First-principles data

BiO5RbSr2 in Immm was studied in SevenNet-l3i5 (machine-learned potential), where its G_VRH equals 39.09 GPa, its E_Hill equals 99.56 GPa, its Poisson's ratio νH in the Hill approximation equals 0.274, its longitudinal sound speed in the polycrystalline material equals 4.714 km/s, its vt (polycrystal) equals 2.632 km/s and its Debye temperature derived from elastic moduli equals 333.1 K.

Within optB88-vdW, ordered In0.5Al0.5S in R-3m is found to have a wavenumber of the lowest-lying optical phonon at the Brillouin zone centre (negative if imaginary) of 33.76 cm⁻¹.

Ag2S3Si in P21/c (uniaxial strain ∥ [010]: +1%) was studied in GGA-PBEsol, where its hole effective mass mh* harmonically averaged over directions equals 1.730 m_e, its energy relative to the unstrained structure equals 0.272 meV/atom and its uniaxial tensile stress (negative in compression) equals 0.414 GPa.

MgZnO2 in Pmn21 was studied in r2SCAN+rVV10 (remark: doubtful: it includes the strain energy of another functional's geometry), where its total energy with respect to the Pm-ordered phase equals 0.397 meV/atom.

Al5As5SeY in P1 was studied in DFT-LDA, where its density of states within about 0.4 eV of the Fermi energy equals 0.198 states/eV per atom.

Within r²SCAN, ordered Cs0.25Rb0.25K0.5SrBi in I4mm ((001) plane strained biaxially by +1.6%, remaining dimensions unchanged) is found to have a hole effective mass mh* harmonically averaged over directions of 0.842 m_e, a median energy of optical transitions of 3.254 eV, an energy relative to the unstrained structure of 2.179 meV/atom and a half-trace of the in-plane stress tensor (compression negative) of 0.485 GPa.

Within revTPSS, F6NO2Pt in Cmmm (at 8 gigapascals) is found to have a total magnetic moment per atom of 0.1 μB per atom.

Cr3Sn in Pm-3n (at the lattice parameters of Mo3Sn) was studied in DFT-LDA, where its total magnetic moment per atom equals 0.0 μB per atom.